* Ge3Si (#115), at 2 GPa: LDA (remark: doubtful: the gap is so narrow that the bands may be inverted) average electron effective mass 0.10 m0
* CsRbTeF4Br2 (I-4m2): PBEsol (remark: doubtful) average electron effective mass 0.63 m0
* Pb4Sn2SeTe5 (#156): r2SCAN (remark: doubtful) average electron effective mass 0.17 m0
* Zr2TeSe6 (#12): r²SCAN+rVV10 average electron effective mass 0.48 m0
* HgBi2F8 (#12): r2SCAN average electron effective mass 1.62 m0
* Zn7Se2Te5 (#160): HSE06 average electron effective mass 0.15 m0
* SrPdO3 (#63): LDA average electron effective mass 1.22 m0
* AgPbCl3 (#6): optB86b-vdW average electron effective mass 0.84 m0
* SrCaHf3O8 (#8): PBEsol average electron effective mass 1.04 m0
* Pb5S2Se3 (I4/mmm): WC (remark: doubtful: the gap is so narrow that the bands may be inverted) average electron effective mass 0.12 m0
* Li2Ga2SSe3 (#5): HSEsol average electron effective mass 0.26 m0
* Hg3SbI3 (#6): PBEsol+D3(BJ) average electron effective mass 0.06 m0
* Ca2Zn2AsS2Cl (#44): PBEsol average electron effective mass 0.21 m0
* NaAgN2O6 (#148): mBJ average electron effective mass 3.32 m0
* MgBeSi2As4 (#82): PBEsol+D3 average electron effective mass 0.43 m0
* MgCd3Se2Te2 (Amm2): r²SCAN+D4 average electron effective mass 0.13 m0